Calculated properties

vdW-DF-cx predicts that Ta3Nb3GaPt in R3 (1 + 1 superlattice) (remark: doubtful: it includes the strain energy of another functional's geometry) has a ΔH_f of -0.28 eV per atom. r2SCAN+rVV10 gives the Mo-W-Co-Pt compound MoWCo8Pt2 in Pmn2_1 (2 + 2 superlattice) (remark: doubtful) a magnetization M of 1.02 μ_B/atom. DFT-PBEsol gives CsBrCl2 in R-3m a m_h* (harmonic average over directions) of 1.970 m₀. DFT-HSE06 gives MgHgCd2Se4 (magnesium mercury cadmium selenide) in I-4 (1 + 1 superlattice) a m_e* of 0.12 m₀. DFT-PBEsol predicts that LiTlBr4 (lithium thallium bromide) in C2/m has a calculated band gap of 1.06 eV. DFT-HSE06 predicts that Hf2ZrGeN4O2 in P4mm (1 + 1 superlattice) has a crystal density of 6.238 g/cm^3, an average nearest-neighbor distance ⟨d_NN⟩ of 1.956 Å, a lattice constant a of 3.893 Å, a unit cell dimension c of 10.70 Å, a mean nearest-neighbour (NN) distance of zirconium for a coordination number of 5 of 2.094 Å and a mean nearest-neighbour (NN) distance of germanium for a coordination number of 5 of 1.983 Å. DFT-PBEsol gives the Y-Ru-Ni compound YRu3Ni2 in P6/mmm a density of states within about 0.4 eV of the Fermi energy of 1.132 states/eV per atom. DFT-r2SCAN gives Pt2B (platinum boride) in Pnnm a calculated band gap of 0.00 eV. DFT-PBEsol gives MgHfNbC (magnesium hafnium niobium carbide) in P2/m (1 + 1 superlattice) a ΔH_f of -0.40 eV per atom. MS-B86bl gives the Nb-Co-Ni compound NbCoNi4 in F-43m a density of states within about 0.4 eV of the Fermi energy of 0.711 states/eV per atom, an electron spin polarization in an energy window around E_F of -17.53 % and a maximum spin magnetic moment on a single atom of 1.697 μ_B. DFT-r2SCAN predicts that the Sc-Ni-Al compound ScNiAl2 in Cmcm has a density of states within about 0.4 eV of the Fermi energy of 0.406 states/eV per atom. DFT-r2SCAN predicts that CaPb2Se3 in Immm (remark: doubtful) has a m_h* (harmonic average over directions) of 0.269 m₀.